First-principles data

Calculations on fcc Ir Σ9 (114)[1-10] symmetrical tilt grain boundary with O impurity (lowest-energy interstitial site, one solute atom per 1.25 nm²) with r2SCAN meta-GGA (remark: this method missed its lab check) yield a ΔE_seg (bulk Ir substitutional reference, negative = exothermic segregation) of -1.28 eV. With RPBE, we obtain for Th at the Ir/TiN coincidence phase boundary with (111) planes facing each other and N-terminated TiN (areal solute density 1/1.02 nm⁻², commensurate 16:13 surface cells, θ = 13.9°, ε(TiN) = 0.8%, 0.8%) (remark: not checked against measurements; an idealized interface, with no sites tried inside the TiN) a solute segregation energy to the lowest-energy site from a substitutional site in bulk Ir (negative if bound) of -4.78 eV.